{"formula": "clean (001)-oriented monoclinic HfO2 surface", "case": "Cl atom (bonded to Zr, and to Hf of the surface; one of 2 alike) of intact adsorbed ZrCl4, coverage 0.95 per nm²", "xc": "r2SCAN ΔSCF on r2SCAN+rVV10 geometries", "remark": "its lab check passed, but had no case like this; the surface is metastable, as it has a lower form; partly dissociated, with a bond stretched by over 18%; a bond of the surface opens", "Cl 2p3/2 BE (vs. E_vac of the adsorbate-free surface, one-point calibration to experiment) [eV]": 204.13}